With ωB97X-D3(BJ), we obtain for the gas-phase oxidative addition Pt(CH3)2(cod) + Si2H6 → Pt(SiH3)2(CH3)2(cod) (cod: 1,5-cyclooctadiene) a first reactant's Hirshfeld charge on platinum of 0.36 e, a reactive silicon–silicon bond length in the second reactant of 2.33 angstrom, a MBO(Si–Si) for the reacting bond in the second reactant of 0.95 and a Hirshfeld atomic charge of Si at the reaction center in reactant 2 of 0.2 e.
With ωB97X-D3(BJ), we obtain for the formation of PtH(CH2CHCH2)2I from Pt(CH2CHCH2)2 and HI by gas-phase oxidative addition a first reactant's Hirshfeld charge on platinum of 0.27 e, a reacting I-H bond distance in reactant 2 of 1.61 angstrom, a Mayer bond order of the reacting I-H bond in the second reactant of 0.99 and a Hirshfeld charge of the iodine atom in the second reactant of -0.06 e.
With ωB97X-D3(BJ), we obtain for the gas-phase oxygen transfer Pt(CH3)2 + N2O → PtO(CH3)2 + N2 a first reactant's Hirshfeld charge on platinum of 0.17 e, a reacting N-O bond distance in reactant 2 of 1.18 angstrom, a Mayer bond order of the reacting N-O bond in the second reactant of 1.74 and a Hirshfeld atomic charge of N at the reaction center in reactant 2 of 0.22 e.
Calculations on the formation of PtH(OH)Cl2(CO)2 from PtCl2(CO)2 and H2O by gas-phase oxidative addition with ωB97X-D3(BJ) yield a first reactant's Hirshfeld charge on platinum of 0.33 e, a reacting O-H bond distance in reactant 2 of 0.96 angstrom, a Mayer bond order of the reacting O-H bond in the second reactant of 1.00 and a Hirshfeld charge of the oxygen atom in the second reactant of -0.33 e.
With ωB97X-D3(BJ), we obtain for the gas-phase oxidative addition Pt(CH3)2(cod) + HI → PtH(CH3)2(cod)I (cod: 1,5-cyclooctadiene) a first reactant's Hirshfeld charge on platinum of 0.36 e, a reacting I-H bond distance in reactant 2 of 1.61 angstrom, a Mayer bond order of the reacting I-H bond in the second reactant of 0.99 and a Hirshfeld charge of the iodine atom in the second reactant of -0.06 e.
Calculations on the formation of PtH(NH2)Cl2(CO) from PtCl2(CO) and NH3 by gas-phase oxidative addition with ωB97X-D3(BJ) yield a first reactant's Hirshfeld charge on platinum of 0.41 e, a reacting N-H bond distance in reactant 2 of 1.01 angstrom, a Mayer bond order of the reacting N-H bond in the second reactant of 1.00 and a Hirshfeld charge of the nitrogen atom in the second reactant of -0.33 e.